DFT results

crystal	symmetry	functional	result
InP, doped with 10^17.05 cm⁻³ Mg, grown at 800 °C with anion share 0.7 and 10^−4 bar of hydrogen, annealed at 600 °C	-	r2SCAN	log10 p (cm^-3) 17.03; acceptor level measured from the valence-band edge 0.0331 eV; base-10 logarithm of the compensating charge per cubic centimeter 12.21; supersaturation Δμ -0.767 eV
Dy<sub>2</sub>CoGa<sub>8</sub>	P4/mmm, #123	r2SCAN meta-GGA	density 8.09 g cm⁻³; energy above the convex hull of competing phases 14 meV/atom; electronic DOS g(E<sub>F</sub>) 0.32 per eV per atom